Simulation summary

Si on Ga's site at the As core of the Frank partial of vacancy type in GaAs [F-43m] (Burgers vector 1/3⟨111⟩, line along ⟨110⟩, fault plane (111), lowest core structure found, one defect per 16.0 Å of line) was studied in HSE06 on r²SCAN geometries (remark: not checked against measurements), where its lowest-formation-energy charge state in the dislocation core, E_F at midgap equals 1 e and its lowest-formation-energy charge state in the bulk crystal, E_F at midgap equals 1 e. Substitutional Si on the In site at a perfect screw dislocation in cubic indium phosphide [#216] (Burgers vector 1/2⟨110⟩, line along ⟨110⟩, core structure: glide set, reconstructed with a double period, one defect per 16.7 Å of line) was studied in HSE06 on r²SCAN geometries (remark: not checked against measurements), where its lowest-formation-energy charge state in the dislocation core, E_F at midgap equals 1 e, its lowest-formation-energy charge state in the bulk crystal, E_F at midgap equals 1 e and its (+1/-1) transition level above the bulk valence band maximum for the defect at the dislocation core equals 1.17 eV. Within HSE06 on r²SCAN geometries, Cl_i at the Frank partial (vacancy type) in cubic silicon [#227] (Burgers vector 1/3⟨111⟩, line along ⟨110⟩, fault plane (111), core structure: 5/7 ring, with every atom fourfold, one defect per 15.4 Å of line) (remark: not checked against measurements) is found to have a lowest-formation-energy charge state in the dislocation core, E_F at midgap of 1 e, a lowest-formation-energy charge state in the bulk crystal, E_F at midgap of 1 e, a (+1/-1) transition level above the bulk valence band maximum for the defect at the dislocation core of 0.79 eV and a bulk defect level (+1/0) above E_v of 1.10 eV. an interstitial Y atom in organosilicate glass (SiCOH) with CH3:Si = 1:1 (E_F − E_VBM = E_g/2) was studied in r²SCAN+rVV10 on r²SCAN geometries (remark: not checked against measurements; the glass is a bond-switching model; a higher charge may be more stable), where its lowest-energy charge state equals 1 e.